Computed values

Within DFT-LDA, SnPtO4 (100) (space group Cmmm) (6.5 Å film) is found to have an ionization energy of 6.70 eV. α-thorium tetrachloride (110) (9.1 Å film) was studied in DFT (PBEsol), where its ionization energy equals 8.26 eV. A two-dimensional crystal of BiSF (space group P3m1) (1 layer) was studied in r²SCAN+D3(BJ) (remark: doubtful), where its ionization energy equals 7.31 eV. A (11-20)-oriented slab of SrCuAs (about 8 Å thick (on the ordered crystal's own axes)) was studied in DFT (PBEsol), where its ionization energy equals 3.34 eV. Within HSE06 hybrid DFT, a sheet of Hf3S4Se2 is found to have an ionization energy of 6.62 eV. Within HISS, ScCuSe2 (11-20) (space group P3m1) (11.7 Å film) is found to have an ionization energy of 5.83 eV. A (10-11) film of Rb2HfCl6 (about 12 Å thick ({111} on the underlying cubic axes)) was studied in HSE12, where its ionization energy equals 8.12 eV. The (100) surface of Ba3GeO (space group Pnma) (11.3 Å film) was studied in r²SCAN+rVV10, where its ionization energy equals 1.87 eV. Within r2SCAN meta-GGA, Tl3OAt (10-10) (space group P63/mmc) (12.4 Å film) is found to have an ionization energy of 5.21 eV. LiCl2 (100) (space group P-1) (10.5 Å film) was studied in HISS, where its ionization energy equals 8.68 eV. Within DFT-LDA, NH4At (110) (space group P-43m) (12.3 Å film) is found to have an ionization energy of 5.01 eV. Cs5CuBi2 (11-20) (space group R-3m) (12.9 Å film) was studied in HISS+SOC, where its ionization energy equals 1.97 eV. Within HISS+SOC, a (001)-oriented surface of lanthanum titanium trioxide (LaTiO3) (space group C2/m) (11.7 Å film) is found to have an ionization energy of 2.73 eV. A two-dimensional crystal of SnPt3S2Se6 (space group Pm) (1 layer) was studied in DFT-LDA (remark: doubtful), where its ionization energy equals 5.77 eV. A sheet of Ge2SnF8 (space group C2/m) (2 layers) was studied in r²SCAN+rVV10+SOC, where its ionization energy equals 7.38 eV. Within HSE06 hybrid DFT, a two-dimensional crystal of VTeSe4 is found to have an ionization energy of 5.20 eV. Within DFT-LDA, the (010) surface of NaCNS (space group Pnma) (10.0 Å film) is found to have an ionization energy of 5.79 eV. Within DFT-LDA, a two-dimensional crystal of Ge2SSe is found to have an ionization energy of 4.65 eV. A Te_As center in a sheet of AsP3 (1 in 12) was studied in DFT (PBEsol) (remark: doubtful), where its ionization energy equals 4.76 eV. A (10-10)-oriented surface of lithium indium diselenide (LiInSe2) (space group R-3m) (6.7 Å film) was studied in DFT-LDA, where its ionization energy equals 5.89 eV. BeCdSe2 (010) (space group Pmc21) (13.9 Å film) was studied in HSE06 hybrid DFT, where its ionization energy equals 5.94 eV. Within WC, PdAgO2 (100) (space group C2/m) (17.2 Å film) is found to have an ionization energy of 4.03 eV. Within HISS+SOC, WTiO4 (001) (space group P21) (15.2 Å film) is found to have an ionization energy of 6.33 eV. Within r2SCAN meta-GGA, the (010) surface of Pb5HgTe6 (space group C2/m) (20.3 Å film) is found to have an ionization energy of 4.71 eV.